Simulation summary

We ran r2SCAN + spin-orbit coupling on Rb2WS4 in Pnma and found that its valence spin splitting is 0.00 meV, its valence spin splitting coefficient α is 0.00 eV Å, its conduction spin splitting is 0.00 meV and its conduction spin splitting coefficient α is 0.00 eV Å.
We ran r2SCAN + spin-orbit coupling on CaY2S4 in Cmcm and found that its valence spin splitting is 0.00 meV, its valence spin splitting coefficient α is 0.00 eV Å, its conduction spin splitting is 0.00 meV and its conduction spin splitting coefficient α is 0.00 eV Å.
When C₁₅H₁₃ClN₄O₂ in P1̄, no. 2 is calculated with r2SCAN + spin-orbit coupling, the valence spin splitting is 0.00 meV, the valence spin splitting coefficient α is 0.00 eV Å, the conduction spin splitting is 0.00 meV and the conduction spin splitting coefficient α is 0.00 eV Å.
When CsK2NbO4 in I-42m is calculated with r2SCAN + spin-orbit coupling, the valence spin splitting is 0.00 meV and the conduction spin splitting is 0.00 meV.
When C₇H₆AgF₃N₂O₂ in P1̄, no. 2 is calculated with r2SCAN + spin-orbit coupling, the valence spin splitting is 0.00 meV, the valence spin splitting coefficient α is 0.00 eV Å, the conduction spin splitting is 0.00 meV and the conduction spin splitting coefficient α is 0.00 eV Å.
We ran r2SCAN + spin-orbit coupling on CsGaS₃Sr in Cmcm, no. 63 and found that its valence spin splitting is 0.00 meV, its valence spin splitting coefficient α is 0.00 eV Å, its conduction spin splitting is 0.00 meV and its conduction spin splitting coefficient α is 0.00 eV Å.
We ran r2SCAN + spin-orbit coupling on HfLi₂Pb₃S₆ in C2/m, no. 12 and found that its valence spin splitting is 0.00 meV, its valence spin splitting coefficient α is 0.00 eV Å, its conduction spin splitting is 0.00 meV and its conduction spin splitting coefficient α is 0.00 eV Å.
When C12H12N4O3 in P-1 is calculated with r2SCAN + spin-orbit coupling, the valence spin splitting is 0.00 meV, the valence spin splitting coefficient α is 0.00 eV Å, the conduction spin splitting is 0.00 meV and the conduction spin splitting coefficient α is 0.00 eV Å.